rhombohedral Na6Pb3P4S16 (R3m) / DFT (r2SCAN) / density 3.41 g/cm^3 / E_hull (compound itself excluded from the hull) -15 meV per atom / crystal binding energy relative to isolated atoms 3.45 eV/atom; vs experiment: Na6Pb3P4S16 (α (trigonal)): density = 3.439 g/cm³ (173 K, from X-ray cell)
monoclinic K2YBiSe4 (P2/m) / r2SCAN+rVV10 / density 4.91 g/cm^3 / E_hull (compound itself excluded from the hull) 0 meV per atom / crystal binding energy relative to isolated atoms 3.94 eV/atom
orthorhombic LiCr2O4 (Imma) / r2SCAN+U / density 4.31 g/cm^3
tetragonal NiRh (P4/mmm) / DFT-PBEsol / density 11.17 g/cm^3 / DOS at the Fermi level 1.49 per eV per atom